| Crystal | Space group | Case | Theory | Result | observed |
|---|---|---|---|---|---|
| Zr4Re5Tc3(10-11) surface | P-6m2 | - | r2SCAN | surface energy 2.91 J/m2 | - |
| La2Pt2Pb | P4/mbm | - | PBE | computed band gap 0.00 eV | - |
| Cs2AuInF6 | Fm-3m | - | r2SCAN | density 6.04 g/cm³; energy above competing phases 137 meV/atom; cohesive energy 3.68 eV/atom | - |
| NaMn2HO2 | Cc | - | r2SCAN | density 3.59 g/cm³; energy above competing phases 32 meV/atom; cohesive energy 3.96 eV/atom | - |
| Na7Sb6S13 | R-3 | - | a learned potential, which relaxed it where DFT didn't | volume, as a learned potential alone relaxes it 22.35 Å³ per atom; formation energy, as a learned potential alone relaxes it -0.786 eV per atom; energy above rivals, as a learned potential alone relaxes it 38 meV per atom | - |
| ThMn2GaGe | I4mm | - | r2SCAN | density 8.45 g/cm³; energy above competing phases -3 meV/atom; cohesive energy 4.35 eV/atom; states at Fermi level 0.49 per eV per atom | - |
| Rb2ZnSiS4 | I-42m | - | HSE06 | computed least direct gap 4.71 eV | - |
| K2CoI3Br2 | P-4 | - | r2SCAN+U | computed least direct gap 1.78 eV | - |
| RbBeVS4 | I-4 | - | r2SCAN+rVV10 | shear modulus 14 GPa; Young's modulus 34 GPa | - |
| calcite CaCO3 | R-3c | - | PBE | density 2.62 g/cm³; energy above competing phases -230 meV/atom; cohesive energy 6.10 eV/atom | density = 2.72 g/cm³ (calcite), cohesive energy = 2850 kJ/mol, or 5.908 eV per atom (standard enthalpy of atomisation) |
| Rb2HgTe2 | Ibam | - | r2SCAN+rVV10 | hole mass in the heaviest direction 2.21 mₑ; density-of-states mass of the holes 1.78 mₑ; holes' distance to the next band at their edge 0.03 eV; holes' least distance to the next band, among the states near their edge 0.01 eV | - |
| Tb3ScS6 | C2 | - | r2SCAN | density 4.75 g/cm³; energy above competing phases 42 meV/atom | - |
| Os2FeSn | Fm-3m | - | r2SCAN | net magnetic moment 1.08 μB/atom | - |
| YAu2Si2 | I4/mmm | ISPIN = 1 | r2SCAN | shear modulus 49 GPa; Young's modulus 130 GPa | - |
| (H3O)SiH3F2 | P1 | - | r2SCAN+D4 | formation energy -1.07 eV/atom | - |
| Li2SnN2 | P-3m1 | - | DD-RSH-CAM with spin-orbit coupling | computed band gap 3.55 eV | - |
| PbBi2Se4 | R-3m | - | HSE06 with spin-orbit coupling | computed band gap 0.21 eV | band gap = 0.32 eV |
| Li2CoSi2N5 | Cmc2_1 | - | r2SCAN | formation energy -0.68 eV/atom | - |
| V3CO3 | Pm-3m | - | PBE | largest atomic moment 0.74 μB; magnetisation 0.11 T; size of the spin polarisation at Fermi level 10 %; lead of parallel spins over the best other order -5 meV per magnetic atom | - |
| CsH4F5 | I41/a | - | r2SCAN | density 2.49 g/cm³; energy above competing phases -2 meV/atom; cohesive energy 3.44 eV/atom | - |
| Co3V2O8 | R-3m | transition: Curie | r2SCAN+U fit to orders, mean field | mean-field Curie temperature by the fit to orders 27 K | - |
| dolomite CaMg(CO3)2 | R-3 | - | diffusion Monte Carlo on cohesion (with LDA's fixed nodes) | cohesive energy by diffusion Monte Carlo 5.85 eV per atom | - |
| AuScO2 | R-3m | - | r2SCANh | volume 13.7 Å³/atom | - |
| NaAuF2 | R-3m | - | r2SCAN+rVV10 | net magnetic moment 0.00 μB/atom | - |